{"compound": "rhombohedral Mn3C2", "space_group": "R-3c", "system": "(0001) face, 6.6 Å film", "method": "PET-OMat-S (machine-learned potential)", "surface energy [J m⁻²]": 2.44}